* ZrNI (P4/nmm): r2SCAN+D3 density 5.83 g/cm3, E_hull (compound itself excluded from the hull) 67 meV atom⁻¹; vs lab value: ZrNI (FeOCl type, Pmmn): density 5.31 g/cm³ (X-ray density, X-ray powder diffraction)
* CrThTe3 (Pnma): r2SCAN density 7.50 g/cm3, E_hull (compound itself excluded from the hull) -4 meV atom⁻¹, cohesive energy 4.26 eV per atom
* RbGa4As2 (Cmce): r2SCAN+rVV10 density 4.87 g/cm3, E_hull (compound itself excluded from the hull) 67 meV atom⁻¹, cohesive energy 3.04 eV per atom, DOS at E_F 0.20 per eV per atom
* BaFe2O4 (P21): r2SCAN+U density 4.29 g/cm3, E_hull (compound itself excluded from the hull) 54 meV atom⁻¹; vs lab value: BaFe2O4 (hexagonal, P63/mmc): density 4.78 g/cm³ (298 K, X-ray)
* Tl2O (P-4m2): rev-vdW-DF2 density 9.11 g/cm3, DOS at E_F 0.074 per eV per atom; vs lab value: Tl2O (R-3m): density 10.45 g/cm³
* VSiO3 (R-3): r2SCAN density 4.66 g/cm3, cohesive energy 6.21 eV per atom
* anti-ThCr2Si2-type La2BiO2: r2SCAN density 7.27 g/cm3, E_hull (compound itself excluded from the hull) -101 meV atom⁻¹, cohesive energy 6.09 eV per atom, DOS at E_F 0.15 per eV per atom
* K2NiF4-type Ba2RuO4 (I4/mmm): r2SCAN density 6.82 g/cm3, E_hull (compound itself excluded from the hull) -10 meV atom⁻¹, cohesive energy 5.40 eV per atom, DOS at E_F 0.28 per eV per atom
* LaHfN3 (Pmmn): r2SCAN density 8.21 g/cm3, E_hull (compound itself excluded from the hull) 240 meV atom⁻¹, cohesive energy 6.25 eV per atom
* ThGe2O6 (P63/mcm): r2SCAN density 7.32 g/cm3, E_hull (compound itself excluded from the hull) 16 meV atom⁻¹, cohesive energy 6.02 eV per atom
* rock-salt CsF (Fm-3m): r2SCAN density 4.65 g/cm3, cohesive energy 3.64 eV per atom; vs lab value: density 4.627 g/cm³ (NaCl structure), cohesive energy 3.56 eV per atom
* LiNiO2 (C2/c): r2SCAN density 4.89 g/cm3, E_hull (compound itself excluded from the hull) 15 meV atom⁻¹, cohesive energy 4.52 eV per atom, DOS at E_F 0.04 per eV per atom; vs lab value: LiNiO2 (layered, R-3m): density 4.8 g/cm³ (theoretical (crystallographic) density)
* orthorhombic KMgCl3: r2SCAN+rVV10 density 2.39 g/cm3, E_hull (compound itself excluded from the hull) 10 meV atom⁻¹, cohesive energy 3.62 eV per atom; vs lab value: density 2.34 g/cm³ (orthorhombic perovskite, single crystal, direct density measurement)
* AgMnF6 (P-1): r2SCAN+U density 4.53 g/cm3, E_hull (compound itself excluded from the hull) -63 meV atom⁻¹
* SiC (Pmn21): r2SCAN density 2.78 g/cm3, E_hull (compound itself excluded from the hull) 372 meV atom⁻¹, cohesive energy 6.07 eV per atom; vs lab value: SiC (hexagonal, P63mc): density 3.2 g/cm³ (300 K); SiC (phase not stated): cohesive energy 6.34 eV per atom
* quartz-type BPO4 (P3221): PBE density 2.93 g/cm3, E_hull (compound itself excluded from the hull) 41 meV atom⁻¹, cohesive energy 5.94 eV per atom; vs lab value: density 3.069 g/cm³ (high-pressure trigonal, quartz form, X-ray density)